## Zr2CN (space group Imma)
PET-OMAD-S (machine-learned potential) results
ΔHf: -1.52 eV atom⁻¹